Crystal & Space group & Theory & Heat of formation [eV/atom] \\
\hline
K3MnCr2S6 & C2/m, No. 12 & r²SCAN & -1.20 \\
CsMoHP2O9 & P21/c & r²SCAN & -2.20 \\